Computed values

formula & symmetry & theory & remark & net spin moment [μB/atom] & experimental value \\
\hline
Au$_2$Ga$_2$Sb & P6$_3$/mmc, No. 194 & DFT (r2SCAN) & - & 0.00 & - \\
Ga$_3$N$_{20}$O$_{56}$V & C2, No. 5 & r²SCAN+rVV10 & the magnetic order is undecided & 0.03 & - \\
La$_3$O$_6$Ti & Cmc2$_1$, No. 36 & hybrid DFT (HSE06) & - & 0.10 & - \\
FePTa & Pnma, No. 62 & DFT (r2SCAN) & - & 0.00 & - \\
CoGaMg & Imma, No. 74 & DFT (r2SCAN) & - & 0.46 & - \\
FeGe$_5$Mn$_2$ & P-4n2, No. 118 & DFT (r2SCAN) & - & 0.00 & - \\
LuAg16B15Se32 & I-4 & r²SCANh & - & 0.00 & - \\
Ti2Ni21B6 & Fm-3m & DFT (r2SCAN) & the magnetic order is undecided & 0.02 & - \\
LaNi2Al3 & P6/mmm & DFT (r2SCAN) & - & 0.00 & - \\
W2Mn3Si & P63/mmc & DFT (r2SCAN) & - & 0.00 & - \\
Y7In3N2 & I4/mmm & r²SCAN+rVV10 & - & 0.00 & - \\
1T-S$_2$Zr & - & DFT (r2SCAN) & - & 0.00 & - \\
GeNa$_2$O$_4$Zn & Pc, No. 7 & DFT (r2SCAN) & - & 0.00 & - \\
Sc(NH3)Cl3 & P-1 & DFT (r2SCAN) & - & 0.00 & - \\
ScTiVO4 & P4322 & r²SCAN+U & - & 0.00 & - \\
AlCsF$_6$Mg & Imma, No. 74 & r²SCAN+rVV10 & - & 0.00 & - \\
Co$_{24}$Ni$_5$ & I-43m, No. 217 & DFT (r2SCAN) & - & 1.62 & - \\
BaLa$_2$O$_4$ & Fd-3m, No. 227 & hybrid DFT (HSE06) & - & 0.00 & - \\
Nb8Rh23Pt & P4/mmm & DFT (r2SCAN) & - & 0.00 & - \\
OSiTi$_3$ & Cmcm, No. 63 & DFT (r2SCAN) & - & 0.00 & - \\
BaO$_4$Sb$_2$ & C2/m, No. 12 & r²SCAN+rVV10 & - & 0.00 & - \\
Ca4Ga3Ge & Pmm2 & DFT (r2SCAN) & - & 0.00 & - \\
Co$_2$GeMn & Cmcm, No. 63 & DFT (r2SCAN) & - & 1.27 & Co2GeMn (Fm-3m): saturation moment per atom 1.27 μB (low temperature compared to Tc, SQUID magnetometry) \\
Cu$_4$SrZn$_8$ & I4/mmm, No. 139 & r²SCAN+rVV10 & - & 0.00 & - \\